Simulation summary

We ran r2SCAN with semicore states on an In atom (bonded to 5 O at 2.06 to 2.24 Å) (the higher in coupling of 2 such) in amorphous In-Zn oxide (In:Zn = 2:1) (defect-free, quenched sample 8) (remark: such values missed their lab check, which had only other elements; a learned potential made the glass) and found that its C_Q (e²qQ/h) of ¹¹⁵In is 94 MHz.
We ran LAK on r2SCAN geometries on an In atom (bonded to 6 O; 2.74 Å from the defect) at interstitial H (charge +1; as a hydroxyl; nearest metals In at 2.6 Å, In at 2.7 Å, In at 2.7 Å, In at 2.9 Å and In at 2.9 Å) in In2O3 with an amorphous structure (remark: such values missed their lab check, which had only other elements; a learned potential made the glass) and found that its C_Q (e²qQ/h) of ¹¹⁵In is -215 MHz.
When an In atom (bonded to 6 O; 2.99 Å from the defect) at an O vacancy holding one H (charge -1; as H on metal; the missing O was bonded to 4 In; nearest metals In at 1.7 Å, In at 2.4 Å, In at 2.4 Å, In at 2.8 Å and Zn at 3.4 Å) in In-Zn-O in the amorphous phase (In:Zn at. ratio 5:1) is calculated with LAK on r2SCAN geometries (remark: such values missed their lab check, which had only other elements; a learned potential made the glass; metals trap two of the electrons, and in HSE06 such forms are almost never as stable as charge +1), the C_Q (e²qQ/h) of ¹¹⁵In is 168 MHz.
When an In atom (bonded to 6 O; 2.93 Å from the defect) at interstitial H (charge -1; as H on metal; nearest metals In at 1.7 Å, In at 2.7 Å, In at 2.9 Å, In at 3.3 Å and In at 3.4 Å) in In-Ga-O in the amorphous phase (In:Ga at. ratio 2:1) is calculated with HSE06 on r2SCAN geometries (remark: such values missed their lab check, which had only other elements; a learned potential made the glass; usually not the lowest form at this charge; includes a lasting rearrangement of the glass), the C_Q (e²qQ/h) of ¹¹⁵In is 133 MHz.
We ran r2SCAN on an In atom (bonded to 5 O; 3.61 Å from the defect) at interstitial H (charge +1; as a hydroxyl; nearest metals In at 2.7 Å, In at 2.7 Å, In at 2.8 Å, Ga at 3.0 Å and Ga at 3.4 Å) in In-Ga-O in the amorphous phase (In:Ga at. ratio 1:1) (remark: such values missed their lab check, which had only other elements; a learned potential made the glass) and found that its C_Q (e²qQ/h) of ¹¹⁵In is 248 MHz and its quadrupolar asymmetry parameter ηQ is 0.48.
When an In atom (bonded to 4 O; 3.70 Å from the defect) at an O vacancy (charge +2; the missing O was bonded to 2 In and 2 Zn; nearest metals Zn at 2.2 Å, In at 2.5 Å, Zn at 2.6 Å, In at 2.7 Å and Zn at 3.6 Å) in amorphous oxide with a metal composition of In:Ga:Zn = 3:1:1 is calculated with LAK on r2SCAN geometries (remark: such values missed their lab check, which had only other elements; a learned potential made the glass), the C_Q (e²qQ/h) of ¹¹⁵In is -142 MHz.